First-principles data

When orthorhombic Pd₅Pt₅Ru₂ (Pmmm) ((1,1) superlattice) is calculated with r2SCAN, the density of states within about 0.4 eV of the Fermi energy is 1.436 states/eV per atom.

When trigonal Ti₃Mn₃O (P3̄1m) ((2,2) superlattice) is calculated with HSE06, the calculated band gap E_g is 0.0 eV.

We ran rev-vdW-DF2 on WHfS4 (Cmm2) and found that its atomic volume is 20 Å³/atom.

When triclinic ordered SrSbO₂Br₀.₅Cl₀.₅ (P1̄) ((2,2) superlattice) is calculated with DD-RSH-CAM, the calculated band gap E_g is 5.5 eV.

We ran PBEsol on tetragonal La₂Ir₃NiAs₄ (P4̄m2) and found that its density of states within about 0.4 eV of the Fermi energy is 0.604 states/eV per atom.

When orthorhombic ordered Cu₂GeSe₁.₅S₁.₅ (Pmm2) ((2,2) superlattice) is calculated with PBEsol, the atomic volume is 20 Å³/atom.

When tetragonal Rb₂TiCl₅ (P4/mmm) is calculated with PBEsol, the ΔE_f is -1.9 eV atom⁻¹.

We ran PBEsol on Fe3Co2Ir2Cu (P4mm) (1 + 1 superlattice) and found that its mass per unit volume is 12.75 g/cc, its mean distance to the closest neighbouring atom is 2.455 angstrom, its a-axis lattice constant is 4.056 angstrom, its unit-cell parameter c is 5.808 angstrom, its average distance between Ir and its 12 nearest neighbours is 2.663 angstrom and its average distance between Co and its 12 nearest neighbours is 2.574 angstrom.

We ran PET-MAD-S 1.6 (machine-learned potential) on PdAuSn8 (C222) (1 + 1 superlattice) and found that its atomic volume is 25 Å³/atom.

We ran PBEsol on monoclinic MgHfNbC (P2/c) ((2,2) superlattice) and found that its atomic volume is 17 Å³/atom.

When orthorhombic Hf₄GaSn (Pbcm) ((2,2) superlattice) is calculated with r2SCAN, the density of states within about 0.4 eV of the Fermi energy is 0.685 states/eV per atom.

We ran HSE06 on orthorhombic MnCu₅ (Amm2) (remark: not the ground state) and found that its density of states within about 0.4 eV of the Fermi energy is 0.258 states/eV per atom, its spin polarization around the Fermi energy is -9.22 % and its largest on-site spin moment is 4.279 μ_B.

We ran PBEsol+DMFT on tetragonal ordered CaCoSn₀.₅Si₀.₅ (P4mm) ((1,1) superlattice) and found that its long-time d-shell moment in the paramagnet (maximum over sites) is 0.246 μ_B, its max. d-shell μ_inst is 1.380 μ_B and its quasiparticle mass enhancement is 1.336.

When hexagonal LaCmCl₆ (P6̄) is calculated with PBEsol, the atomic volume is 25 Å³/atom.

When rhombohedral Zr₂Mn₂Zn₆CuHg (R3m) ((2,2) superlattice) is calculated with r2SCAN, the net magnetization is 0.3 μB per atom.

We ran PBEsol on orthorhombic CoAgPtNiAl₄ (Pmmm) ((1,1) superlattice) and found that its bulk modulus B_0 is 165 GPa.

When orthorhombic Zr₂Ti₂Ag (Cmme) ((2,2) superlattice) is calculated with MACE-MPA-0 (machine-learned potential) (remark: doubtful: it relaxed to a cell whose proportions differ from the given one's by over 8%), the bulk modulus B_0 is 100 GPa.

We ran LAK on monoclinic HfZrAl₃ (C2) ((4,4) superlattice) and found that its density of states within about 0.4 eV of the Fermi energy is 0.466 states/eV per atom.

We ran TM on BaAgS2 (Cmcm) and found that its density of states within about 0.4 eV of the Fermi energy is 0.388 states/eV per atom.

We ran HSE06 on cubic TaW₃ (Fm3̄m) and found that its atomic volume is 16 Å³/atom.

When NaCuMnTe2 (P3m1) is calculated with SevenNet-0 (machine-learned potential), the ΔE_f is -0.4 eV atom⁻¹.

We ran r²SCAN+rVV10 on an ultrathin sheet of Te₂As₂S and found that its electron affinity is 3.9 eV.

We ran MS-B86bl on TaCoMo (P-4m2) (2 + 2 superlattice) and found that its calculated band gap E_g is 0.0 eV.

We ran vdW-DF2 on monoclinic Ni₂GaSnAl (P2/c) ((2,2) superlattice) and found that its calculated band gap E_g is 0.0 eV.